{"compound": "tungstenite (tungsten disulfide)", "space_group": "P6_3/mmc", "system": "Pd_i", "method": "r2SCAN+rVV10", "Bader charge of the Pd atom (defect charge 0) [e]": 0.17}
{"compound": "ordered Ge0.25Si0.75", "space_group": "P-4m2", "system": "Pd_i, ordered alloy", "method": "r2SCAN", "remark": "may be far off, from a poor partition", "Bader charge of the Pd atom (defect charge 0) [e]": -0.39}